Crystal  System  Theory  Remark  Mole fraction x at the 1 Torr vapor-pressure temperature
gaseous Zn4(OCH2tBu)4(Et)4 in the saturated vapor over solid Zn4(OCH2tBu)4(Et)4  molecular crystal, space group P42/n, 2 formula units per primitive cell  rev-vdW-DF2  this method missed its lab check on differences between like compounds; melting and decomposition are ignored; this method overstates metal-organics' vapor pressures, on average over tenfold; a very soft mode may overstate the entropy and pressure; this functional's sublimation energies depend on the pseudopotentials  0.0058
gaseous In2(C5H9O2)2(C4H9)4 in the saturated vapor over solid In2(C5H9O2)2(C4H9)4 (C5H9O2 has SMILES [O-]CC1CCCO1, C4H9 has SMILES [CH2-]C(C)C)  molecular crystal, space group P-1, 1 formula unit per primitive cell, hypothetical packing copied from the Al analogue  PBE0-D4//rev-vdW-DF2  the same calculation in rev-vdW-DF2 missed its lab check on differences between like compounds; melting and decomposition are ignored; this method overstates metal-organics' vapor pressures, on average over tenfold  1